{"formula": "step HCOOH* → HCO* + OH* on the (111) surface of rhodium precovered with 1.9 (EtCp) per nm²", "case": "surface cell area 1.57 nm²", "xc": "rev-vdW-DF2", "C-O separation at the saddle point for the dissociating bond [Å]": 2.03, "TS imaginary mode frequency with a frozen slab (absolute value) [1/cm]": 223, "net atomic Bader charges summed over the adsorbate in the transition state [e]": -0.68, "ΔZPE‡ (forward) [eV]": -0.04}
{"formula": "amorphous indium gallium zinc oxide with an atomic ratio of In:Ga:Zn = 2:1:3", "case": "O atom (bonded to 2 In, 1 Ga and 1 Zn; 2.81 Å from the defect) at interstitial H (charge -1; as a hydroxyl; nearest metals Zn at 2.4 Å, Ga at 2.4 Å, Zn at 2.4 Å, Zn at 2.7 Å and Ga at 3.1 Å)", "xc": "r2SCAN meta-GGA", "remark": "not checked against measurements; a learned potential made the glass; it may ionize in a larger cell; metals trap two of the electrons, and in HSE06 such forms are almost never as stable as charge +1; without the cell's charged background, about 0.2 eV higher per unit of positive charge; with the core hole its sign may differ", "O 1s XPS binding energy shift (initial-state approximation) referenced to the mean of all O sites in the defect-free film [eV]": 0.14, "initial-state O 1s core-level binding energy shift relative to the same atom in the defect-free structure [eV]": 0.18}
{"formula": "monoclinic As2Te3", "case": "substitutional potassium impurity at the arsenic site, at the 4i position with 3 Te nearest neighbours at 2.67 Å on average", "xc": "DD-RSH-CAM", "d_min(K–Te), q = 0 [Å]": 3.29, "displacement of K from the lattice site in charge state 0 [Å]": 0.63, "d_min(K–As), q = -2 [Å]": 3.20, "displacement of K from the lattice site in charge state -2 [Å]": 0.91}
{"formula": "gas-phase dissociative ionization of WOCl4(py) forming pyridine⁺ and neutral WOCl4 plus 2 e⁻", "case": "py: pyridine", "xc": "ωB97M-V//ωB97X-D3(BJ)", "remark": "not checked against measurements", "reaction threshold energy from thermochemistry at 0 K [eV]": 10.17}
{"formula": "rhombohedral LaAlO3", "sg": "R-3c", "case": "zinc interstitial", "xc": "DD-RSH-CAM", "remark": "a lower state may be missing; a further charge may be stable; this method missed its lab check", "q_max (stable charge states) [e]": 2, "minimum stable charge q_min [e]": -1}
{"formula": "gas-phase protolysis Ir(MeCp)(chd) + HBr → Ir(chd)Br + MeCpH", "case": "MeCpH: 1-methylcyclopentadiene, chd: 1,3-cyclohexadiene", "xc": "transition-state theory with Eckart tunneling on ωB97M-V//ωB97X-D3(BJ)", "remark": "this method missed its lab check on rates", "log10 of the reaction efficiency k/k_coll at 100 °C in the high-pressure limit": -17.9, "log10 of the reaction efficiency k/k_coll at 200 °C in the high-pressure limit": -15.1, "log10 of the reaction efficiency k/k_coll at 300 °C in the high-pressure limit": -13.2, "log10 of the reaction efficiency k/k_coll at 400 °C in the high-pressure limit": -11.9}
{"formula": "HfO2 (polar orthorhombic Pca2₁) doped with Ca on 6.25% of the cation sublattice and charge-balanced by vacancies on 3.12% of O sites", "case": "uniform switching with polar-spacer interchange, (111) film, ε_biax = -2%, one quasirandom Hf30Ca2O62 cell", "xc": "r2SCAN meta-GGA", "remark": "not checked against measurements", "ferroelectric switching barrier [meV per formula unit]": 66.4, "energy of the polarization-reversed state with respect to the starting state, for a fixed dopant arrangement [meV per formula unit]": 50.9, "c-axis spontaneous polarization, half the polarization change on switching [μC/cm²]": 47.9}
{"formula": "SiCl2SiCl3 on Si/Ti-terminated Ti5Si3(0001)", "xc": "optB88-vdW//rev-vdW-DF2", "remark": "the same calculation in rev-vdW-DF2 missed its lab check; the program warned about an electronic state; some starts fell apart, so it may be short-lived", "formation energy relative to HCl(g), SiH4(g) and H2(g) [eV]": -6.92}
{"formula": "bare GaN(10-10) surface", "case": "band of the rock of CH3 bonded to N (the 3rd highest in wavenumber of 3 such; one mode per cell) at the reacting site after the step SiMe3(NMe2) → SiMe3* + NMe2*, cell area 1.0 nm²", "xc": "GGA-PBEsol", "remark": "not checked against measurements; the product may have lower forms; rough, from few k-points", "IR band intensity per simulation cell (sum over both field directions parallel to the surface) [km/mol]": 0.9}
{"formula": "diamond(100)-(2×1), with one H on each dimer atom, after replacing 11.9 H per nm² by Cl", "case": "1.01 nm² surface cell", "xc": "HSE06//r2SCAN+rVV10", "remark": "r2SCAN+rVV10 missed its lab check on level shifts", "change in vacuum level on surface modification, aligned to the potential in the slab interior [eV]": 2.47}
{"formula": "MoSi2", "sg": "I4/mmm", "case": "Be on Si's site, rich limits set by the pure elements or spontaneous vacancies, ignoring other compounds", "xc": "optB86b-vdW on r2SCAN geometries", "remark": "not checked against measurements; may not be converged with the cell's size", "defect formation energy of dissolved Be, Mo-rich chemical potentials, bulk Be reference [eV]": -0.23, "defect formation energy of dissolved Be, Si-rich chemical potentials, bulk Be reference [eV]": 0.46}
{"formula": "HfZrO4", "sg": "Pc", "case": "substitutional nitrogen impurity at the oxygen site, 2Hf+1Zr-coordinated O site (mean 2.11 Å), net spin polarization 1 μB in the +2 charge state and 0 μB in the +1 charge state, +2 state taken in its metastable configuration", "xc": "DD-r2SCAN", "remark": "such values missed their lab check", "PL FWHM (0 K, electron capture, initial charge +2) [eV]": 0.57}
{"formula": "Cl-precovered Mo(110) (8.0 Cl per nm²) with adsorbed SiH(CH3)3", "case": "surface cell area 1.12 nm²", "xc": "optB88-vdW//rev-vdW-DF2", "remark": "the same calculation in rev-vdW-DF2 missed its lab check on clean surfaces; an adsorbed state may be short-lived; it may split as it lands", "shift in adsorption energy vs. the clean surface (positive if weaker) [eV]": -0.01}
{"formula": "wurtzite AlN", "sg": "P6_3mc", "case": "substitutional carbon impurity at the aluminum site, net spin moment: 1 μB for charge -2, 0 μB for charge -3, metastable defect configuration for charge -2", "xc": "HISS", "remark": "one charge is never the lowest (negative U); such values missed their lab check", "emission FWHM at 0 K for hole capture in charge state -3 [eV]": 0.63}
{"formula": "amorphous Ga-Zn oxide (Ga:Zn = 2:1)", "case": "Ga atom (bonded to 4 O at 1.82 to 1.88 Å) (the 4th highest in coupling of 4 such), defect-free, quenched sample 3", "xc": "LAK on r2SCAN geometries", "remark": "such values missed their lab check; a learned potential made the glass", "⁷¹Ga quadrupole coupling constant (C_Q) [MHz]": -14.5}
{"formula": "a-In-Ga-O (cation ratio In:Ga = 1:5)", "case": "Ga atom (bonded to 4 O; to 5 O without the defect; 2.52 Å from the defect) at an O vacancy holding one H (charge +1; as H on metal; the missing O was bonded to 4 Ga; nearest metals Ga at 1.9 Å, Ga at 2.2 Å, Ga at 2.3 Å, Ga at 2.5 Å and Ga at 3.3 Å)", "xc": "r2SCAN meta-GGA", "remark": "not checked against measurements; a learned potential made the glass; without the cell's charged background, about 0.2 eV higher per unit of positive charge; with the core hole its sign may differ", "Ga 1s XPS binding energy shift (initial-state approximation) referenced to the mean of all Ga sites in the defect-free film [eV]": 0.25, "initial-state Ga 1s core-level binding energy shift relative to the same atom in the defect-free structure [eV]": 0.20}